compound	space group	case	theory	remark	result
Ga4N2AsSb	P-4m2	neutral antisite Ga on the As sublattice (Ga_As), 32-atom simulation cell	HSE06	doubtful	N(E) within ~0.4 eV of E_F 0.187 states/eV per atom
Ca2PdAu	P4/mmm	-	optB88-vdW	-	N(E) within ~0.4 eV of E_F 0.439 states/eV per atom
Sn2SiN4	Imma	-	LDA	-	harmonic average of the effective mass of holes over crystal directions 0.980 mₑ
CsTe4	P21/c	-	PBEsol	-	calculated maximum gap around the Fermi energy 0.385 eV; calculated HOMO-LUMO energy gap ΔE_HL 0.385 eV
RuCoGaGe	F-43m	Hg atom occupying a Ga lattice site (Hg_Ga), on 1 of 8 sublattice sites	PBEsol	-	substitutional energy 2.00 eV
Ba2PrSbO6	R-3	-	HSE06	doubtful	calculated maximum gap around the Fermi energy 3.429 eV; calculated HOMO-LUMO energy gap ΔE_HL 3.429 eV
ordered Sr0.2Ca0.8O	C2/m	P atom occupying an O lattice site (P_O) (next to 4 Ca and 2 Sr), on 1 of 15 sublattice sites	r2SCAN	-	substitutional energy 7.26 eV
Ti6PtSn	Pm-3	-	HSE06	-	N(E) within ~0.4 eV of E_F 0.589 states/eV per atom
ZnWO4	P21/c	(001) surface, 10.3 Å film	r2SCAN	-	nearest-neighbor distance averaged over all atoms 1.840 Å; slab thickness d between the centres of the outermost atoms 9.723 Å; smallest interatomic separation 1.757 Å
RuNi4(110) slab	I4/m	11.9-Å-thick slab	LDA	-	N(E) within ~0.2 eV of E_F 1.707 states/eV per atom
In3GaSb2As2	Amm2	-	HSE06	-	ΔE_f -0.22 eV/atom
CsBH4(001) slab	F-43m	7.2-Å-thick slab	r2SCAN	-	IP 6.70 eV
Cd6S2SeTe3	Cm	-	PBEsol	-	harmonic average of the effective mass of holes over crystal directions 0.131 mₑ
Sr2YRh4Sb3	P-4m2	neutral Rh vacancy (V_Rh) (site 3 of 3), 30-atom simulation cell	r2SCAN+SOC	-	N(E) within ~0.4 eV of E_F 0.617 states/eV per atom
A15 Mo3Pt	Pm-3n	Cu atom occupying a Pt lattice site (Cu_Pt), on 1 of 8 sublattice sites	PBEsol	-	N(E) within ~0.4 eV of E_F 0.935 states/eV per atom
SnZrCl6	R-3	neutral Sn vacancy (V_Sn), 32-atom simulation cell	TPSSh	doubtful	calculated maximum gap around the Fermi energy 1.423 eV
ScPdAuAg	I-4m2	neutral Pd vacancy (V_Pd), 32-atom simulation cell	HSE06	-	N(E) within ~0.4 eV of E_F 0.361 states/eV per atom
In5AlP2As4	P3m1	neutral P vacancy (next to 4 In), 48-atom cell, from the pure elements	PET-OMat-S (machine-learned potential)	-	ΔE_f 2.11 eV
IrCo4Ni3	P3m1	(11-20) surface, 5.1 Å film	BLYP	doubtful: it includes the strain energy of another functional's geometry	E_surf 2.00 J m⁻²
Na2TcI6	R-3	-	rVV10	-	frequency of the lowest Γ-point optical mode (negative values denote imaginary frequencies) 29.82 cm⁻¹
Pd2PtGe2(010) slab	Cmc21	6.8-Å-thick slab	PBEsol	-	N(E) within ~0.2 eV of E_F 0.401 states/eV per atom
SrPO3F	P21/c	-	LDA	doubtful: it includes the strain energy of another functional's geometry	ΔE_f -3.20 eV/atom
Ca3Fe3Si2SbO14	P321	neutral Sb-on-Fe antisite, 46-atom cell	PBEsol	not the ground state	net spin magnetisation per cell 23 Bohr magnetons; maximum local spin moment 3.646 Bohr magnetons
Zr3Ag3S8	R-3m	In substituting for Ag (6-fold site), 1 in 6	PET-OMat-S (machine-learned potential)	-	substitutional energy -2.04 eV